First-principles data

cyclo[C(CH3)CH2CH2CHCH](ads) on Ir(100) by rev-vdW-DF2 -> minimum bond length from adsorbed-species carbon to surface iridium 2.12 angstrom, minimum bond length from adsorbed-species hydrogen to surface iridium 1.88 angstrom, longest C-C bond length in the adsorbate 1.54 angstrom, r(C–H) within the adsorbate 1.17 angstrom